crystal	symmetry	system	method	remark	result
Mn2Fe3Ni2	C2/m, No. 12	(100) facet, 9.9 Å thin film	r2SCAN meta-GGA	not the ground state	density of states N(E) averaged over approximately E_F ± 0.2 eV 0.874 states/eV per atom; spin polarisation in the vicinity of the Fermi level -39.11 %; highest spin moment of any atom 3.359 μ_B
Cd2Hg4S5Te	P3	-	PET-OMat-S (machine-learned potential)	-	E_form -0.28 eV/atom
AcHO2	P2_1, No. 4	(100) facet, 12.7 Å thin film	optB86b-vdW	-	calculated minimum direct band gap 3.075 eV
LaIrSbO	P4/nmm	(100) surface, 12.6 Å film	DFT-LDA	doubtful: it includes the strain energy of another functional's geometry	surface energy σ 1.24 J m-2
Co5Cu2	R-3m, No. 166	(11-20) facet, 3.7 Å thin film	GGA-PBEsol	-	density of states N(E) averaged over approximately E_F ± 0.2 eV 1.091 states/eV per atom; spin polarisation in the vicinity of the Fermi level -67.39 %; highest spin moment of any atom 1.891 μ_B
NbWMo2Se8	Cm, No. 8	neutral hydrogen in an interstitial position, 24 atoms/cell	r2SCAN meta-GGA	-	density of states N(E) averaged over approximately E_F ± 0.4 eV 0.328 states/eV per atom
MgCd3Zn4O8	Pm	Hg substituting for Cd (site 3 of 3), 1 in 6	GGA-PBEsol	-	calculated ε(lowest unoccupied) − ε(highest occupied) 0.186 eV
Sn5Si2Ge7	R3m	neutral Ge vacancy (site 2 of 7), 42-atom cell	r2SCAN meta-GGA	doubtful: a label or description may not fit the structure that was computed	mean radial shift ⟨Δr⟩ of the defect's first neighbours (negative if inward) -0.612 Å
ordered Sr0.5Ca1.5AuZn3	Pm, No. 6	-	GGA-PBEsol	-	mean atomic volume 20.8 Å³/atom
ordered Ga0.875Al0.125Te0.5Se0.5	P3m1, No. 156	silicon-for-gallium substitution (site 5 of 7), substituted fraction x = 1/21	r2SCAN+rVV10	-	ΔE_sub 1.57 eV
Ag4CuAl3	P2/m	(110) surface, 9.8 Å film	N12	doubtful: it includes the strain energy of another functional's geometry	surface energy σ 0.96 J m-2
ordered Zr0.5Ti0.5Te2	P2/m, No. 10	-	r2SCAN+D3(BJ)	-	mean atomic volume 28.9 Å³/atom